Calculated properties

r²SCAN+rVV10 gives the reaction C5H9O2* + H2O → tBuCOOH + OH* at a full inhibitor layer of pivalic acid (bound by tBuCOOH + OH* → C5H9O2* + H2O; 3.3 per nm²) on amorphous HfO2 with 6.7 OH per nm² (1.19 nm² cell) (remark: one patch of a glass that a learned potential made) a length of the new H-O bond in the product of 0.96 Å and a length of the new O-Hf bond in the product of 1.97 Å.

transition-state theory on optB88-vdW//r²SCAN+rVV10 gives Mo(CO)6 adsorbed on a full inhibitor layer of butanethiol (bound by BuSH → C4H9S* + ½ H2; 5.6 per nm²) on clean TiN(100) (at a gas pressure of 10 Pa, in a 1.78 nm² simulation cell) (remark: not checked against measurements; its electronic state is in doubt; the reference layer relaxed to a lower form; with estimated vibrations) a log10 of the equilibrium fractional coverage by the intact molecule, ignoring reactions (250 °C) of -9.3.